DFT results

formula	space group	case	functional	remark	surface energy γ [J m-2]	lab value
NiCuAl (11$\bar{2}$0) surface	P3m1, trigonal	6.6 Å thick film	PET-OMat-S (machine-learned potential)	-	1.50	-
MgO (100) surface	P4$_2$/mnm, tetragonal	11.1 Å thick film	AM05	doubtful: it includes the strain energy of another functional's geometry	1.05	MgO (NaCl type, Fm-3m): surface energy = 1.15 J/m² ((100) face)
Na$_3$ClI$_2$ (11$\bar{2}$0) surface	P$\bar{3}$m1, trigonal	6.6 Å thick film	BLYP	doubtful: it includes the strain energy of another functional's geometry	0.17	-
PtSn4	Ccce	(001) surface, 12.8 Å film	PBE	doubtful: it includes the strain energy of another functional's geometry	0.59	-
PdCo$_2$ (10$\bar{1}$0) surface	P$\bar{3}$m1, trigonal	4.6 Å thick film	MACE-MPA-0 (machine-learned potential)	-	1.92	-
NbMo (100) surface	P2/m, monoclinic	6.5 Å thick film	r²SCAN	doubtful: it includes the strain energy of another functional's geometry	3.07	-
Au$_3$CuSn$_4$ (100) surface	C2/m, monoclinic	16.1 Å thick film	PBEsol	-	1.03	-
ordered Zr$_{0.5}$Ti$_{0.5}$S (110) surface	P4mm, tetragonal	7.4 Å thick film	LDA	doubtful: it includes the strain energy of another functional's geometry	0.89	-
L12 PtFe$_3$ (111) surface	Pm$\bar{3}$m, cubic	6.5 Å thick film	MACE-MPA-0 (machine-learned potential)	-	1.78	-
layered hexagonal AlN (10$\bar{1}$0) surface	P6$_3$/mmc, hexagonal	14.3 Å thick film	PBE+D3(BJ)	doubtful: it includes the strain energy of another functional's geometry	2.32	-
TaW$_2$ (001) surface	Fmmm, orthorhombic	20.4 Å thick film	r²SCAN	doubtful: it includes the strain energy of another functional's geometry	3.50	-
ordered Sb$_2$Se$_{0.5}$Te$_{2.5}$ (010) surface	C2/m, monoclinic	8.5 Å thick film	WC	doubtful: it includes the strain energy of another functional's geometry	0.39	-
TiGeSi (110) surface	C2/c, monoclinic	7.6 Å thick film	PBE	doubtful: it includes the strain energy of another functional's geometry	1.86	-
CdO	Fm-3m	(001) surface, 14.1 Å film	r2SCAN+rVV10	-	0.98	CdO (Fm-3m): mean surface energy = 0.5 J/m² (rough surface enthalpy from heat of dissolution of powder, heat of solution calorimetry)
CoNiB	Ima2	(010) surface, 9.8 Å film	PET-OMat-S (machine-learned potential)	-	2.88	-
ordered Hg$_{0.5}$Zn$_{0.5}$S (11$\bar{2}$0) surface	R3m, rhombohedral	4.0 Å thick film	PBE	-	0.17	-
HfOS (001) surface	P2$_1$3, cubic	11.3 Å thick film	MACE-MPA-0+D3(BJ) (machine-learned potential)	-	1.81	-
L12 TiCo3	Pm-3m	(111) surface, 4.1 Å film	PBE	doubtful: it includes the strain energy of another functional's geometry	2.70	-
CeCo2Si2 (100) surface	I4/mmm, tetragonal	5.8 Å film	PBE	doubtful: it includes the strain energy of another functional's geometry	1.89	-
B2 NiMn	Pm-3m	(110) surface, 4.1 Å film	PBEsol	-	2.01	-
Zn$_3$S$_2$Se (100) surface	Imm2, orthorhombic	7.7 Å thick film	PBEsol	-	0.48	-
NiPt (100) surface	C2/m, monoclinic	4.4 Å thick film	MEAM (force field)	-	1.71	-
löllingite (FeAs$_2$)	-	(010) surface plane, 12.0 Å thick film	PBE	doubtful	1.27	-
ordered Cd$_{0.5}$Zn$_{0.5}$S (11$\bar{2}$0) surface	P3m1, trigonal	7.9 Å thick film	SevenNet-0+D3(BJ) (machine-learned potential)	-	0.55	-
fluorite-type Al2Cu	Fm-3m	(110) surface, 8.1 Å film	LDA	doubtful: it includes the strain energy of another functional's geometry	1.54	-
PtZnAl4	I422	(100) surface, 12.3 Å film	PBE	doubtful: it includes the strain energy of another functional's geometry	1.06	-
AgLiS	Cmcm	(100) surface, 4.5 Å film	PBE	-	0.36	-
PtNiGe$_2$ (010) surface	Pmc2$_1$, orthorhombic	5.9 Å thick film	PET-OMat-S (machine-learned potential)	-	1.44	-
ordered Mg$_{0.5}$Zn$_{0.5}$O (110) surface	P4/mmm, tetragonal	10.6 Å thick film	PET-OMAD-S (machine-learned potential)	-	0.81	-
ordered Ta$_{0.5}$Nb$_{0.5}$N (11$\bar{2}$0) surface	P$\bar{6}$m2, hexagonal	5.9 Å thick film	MACE-MPA-0 (machine-learned potential)	-	2.02	-
Sb2POCl	P4/nmm	(100) surface, 5.8 Å film	SevenNet-0 (machine-learned potential)	-	0.27	-
SrAg2	Imma	(110) surface, 8.0 Å film	PBEsol	-	0.86	-